Calculated properties

Task: estimate the r2SCAN+rVV10 result for Yb3Cu2O4Br2 (space group I4/mmm).
Answer: 2p orbital population per O atom (occupied states) 5.0, centroid of the occupied O 2p PDOS (E<sub>F</sub> = 0) -5.35 eV, 4p orbital population per Br atom (occupied states) 5.3 and centroid of the occupied Br 4p PDOS (E<sub>F</sub> = 0) -4.94 eV

Q: What does r²SCAN give for LiSnO(AsO4) (space group C2/c)?
A: The 4p orbital population per As atom (occupied states) is 1.2, the arsenic 4p band centre (filled states only, valence band top at zero) is -4.92 eV, the 2p orbital population per O atom (occupied states) is 5.0 and the oxygen 2p band centre (filled states only, valence band top at zero) is -2.42 eV.

Q: What does r²SCAN give for orthorhombic intermetallic CaAu<sub>2</sub>Zn<sub>5</sub> (space group Immm)?
A: The 5d orbital population per Au atom (occupied states) is 9.8, the centroid of the occupied Au 5d PDOS (E<sub>F</sub> = 0) is -5.05 eV, the 3d orbital population per Zn atom (occupied states) is 10 and the centroid of the occupied Zn 3d PDOS (E<sub>F</sub> = 0) is -7.52 eV.

Task: estimate the r2SCAN+rVV10 result for triclinic C<sub>20</sub>H<sub>22</sub>N<sub>8</sub>Pd (space group P-1).
Answer: 4d orbital population per Pd atom (occupied states) 8.7, palladium 4d band centre (filled states only, valence band top at zero) -2.04 eV, 2p orbital population per C atom (occupied states) 2.8, carbon 2p band centre (filled states only, valence band top at zero) -5.30 eV, 2p orbital population per N atom (occupied states) 3.5 and nitrogen 2p band centre (filled states only, valence band top at zero) -4.48 eV